r²SCAN gives the (001) face of RbBaYWO6 in P4_2/mmc a surface energy of 1.11 J/m^2.
r²SCAN predicts that the (110) surface of CdZnAs4 in P21/c has a surface energy of 0.40 J/m^2.
GGA-PBEsol predicts that the (13-1) face of lead scandium telluride PbSc3Te6 in C2/m has a surface energy of 0.37 J/m^2.
r²SCAN gives the (001) face of Y2O2Te in I4/mmm a surface energy of 0.70 J/m^2.